Calculated properties

Crystal & Space group & Case & Theory & Remark & Result & measured \\
\hline
MnFeAl$_{2}$Sn$_{2}$ intermetallic & P$\bar{4}$m2 & (001)-plane biaxial strain: -2.4% & AM05 & - & net magnetization 0.39 μ_B/atom & - \\
ZnAl2SiO6 & I4/m & - & LDA & doubtful & hole eff. mass (directional harmonic avg.) 1.792 m_e & - \\
NbCo$_{2}$Al intermetallic & P4/mmm & - & AM05 & - & E$_{f}$ -0.38 eV atom⁻¹ & - \\
CoCu$_{5}$ intermetallic & P4/mmm & - & GGA-PBEsol & - & E$_{f}$ 0.07 eV atom⁻¹ & - \\
ordered AlAs$_{0.75}$Sb$_{0.25}$ & Cm & - & PET-OMAD-S (machine-learned potential) & - & E$_{f}$ -0.33 eV atom⁻¹ & - \\
potassium cobalt iodide (K$_{2}$CoI$_{4}$) & P2$_{1}$/m & (001)-plane biaxial strain: +0.8% & GGA-PBEsol & - & lattice parameter a 7.595 Å; lattice parameter b 7.975 Å; c-axis length 9.604 Å; mass per unit volume 3.886 g/cm3; ⟨d$_{NN}$⟩ 2.817 Å; minimum distance from Co to its nearest neighbors 2.536 Å & - \\
Bi$_{3}$ScSe$_{3}$Te$_{3}$ & - & sheet & HSE06 & doubtful & E$_{vac}$ − E$_{CBM}$ 4.93 eV & - \\
α-quartz SiO$_{2}$ & P3$_{2}$21 & - & RPBE & doubtful: it includes the strain energy of another functional's geometry & E$_{f}$ -2.65 eV atom⁻¹ & formation enthalpy = -910.7 kJ/mol (α-quartz, 298 K) \\
CdSnS2 & P4/mmm & - & GGA-PBEsol & - & min. optical phonon freq. at Γ (imag. as negative) 51.29 cm^-1 & - \\
titanium sulfide (TiS$_{2}$) & P$\bar{3}$m1 & (0001)-plane biaxial strain: +1.5% & LDA & - & min. optical phonon freq. at Γ (imag. as negative) 170.9 cm^-1 & - \\
yttrium scandium indium nitride (Y$_{3}$Sc$_{3}$InN$_{7}$) & R3m & [0001] axis strained uniaxially by +3% & GGA-PBE & - & electron effective mass m* 0.31 m_e & - \\
ThTc2Si2 & I4/mmm & +0.8% biaxial strain in the (001) plane & r²SCAN & doubtful & E(ε) − E(0) 0.853 meV atom⁻¹ & - \\
potassium titanium chromium oxide (K$_{2}$Ti$_{4}$Cr$_{2}$O$_{13}$) & C2/m & - & r²SCAN & - & net magnetization 0.19 μ_B/atom & - \\
LiLa2RuO6 & P21/c & -0.75% biaxial strain in the (100) plane & GGA-PBE & not the ground state & net magnetization 0.30 μ_B/atom & - \\
gallium phosphide (GaP) & P6$_{3}$mc & at the lattice parameters of InP & BLYP & doubtful & elastic tensor component C$_{44}$ 26.76 GPa; Poisson's ratio (Voigt–Reuss–Hill average) -0.099; polycrystalline longitudinal sound velocity 4.151 km s⁻¹; S-wave velocity of the polycrystalline material 3.065 km s⁻¹; Debye characteristic temperature from elastic data 323.5 K & unstrained GaP (F-43m): Poisson's ratio = 0.31 (single crystal), longitudinal speed of sound = 6.32 km/s (298 K), transverse speed of sound = 3.75 km/s; unstrained GaP (sphalerite, F-43m): Debye temperature = 446 K \\
Pd2Co3 & I4/mmm & - & GGA-PBE & - & net magnetization 1.19 μ_B/atom & - \\